Within r2SCAN+rVV10, a Si atom (in H3OSi; bonded to 2 H and O, and to 2 O of the surface) of the adsorbed product of the step O-SiH2(NEt2)* + H2O → O-SiH2(OH)* + HNEt2 (earlier: SiH2(NEt2)2 binds at O-H and loses NEt2 as HNEt2) on hydroxyl-covered monoclinic HfO2(-111) with OH densities of 2.3 nm⁻² (terminal) and 2.3 nm⁻² (bridging) (coverage = 0.76/nm2) (remark: the product may have lower forms) is found to have a shortest Si–H bond length of 1.49 angstrom, a longest Si-H bond distance of 1.65 angstrom, a Si–O bond length of 1.75 angstrom, a shortest Si–O bond length to the surface of 1.64 angstrom, a d_max(Si–O) to the surface of 1.76 angstrom and a vertical offset Δz from the highest non-H atom of the pre-adsorption surface of 0.3 angstrom.

The band of the C-C stretch of CH bonded to two C and Hf (mixed with the bend of CH bonded to two C and Hf; the higher in wavenumber of 2 such; 2 modes per cell) at the reacting site after the step HfCp(NMe2)3 → Hf(C5H5)(NMe2)2* + NMe2* on adsorbate-free Si(100) with tilted dimers in a p(2×2) arrangement (cell covering 1.2 square nanometres) was studied in GGA-PBEsol (remark: the product may have lower forms), where its average length of the stretching bonds equals 1.420 angstrom.